First-principles data

r²SCAN predicts that NaSc₂S₃ in P3̄m1 has a formation energy of -2.1 eV per atom.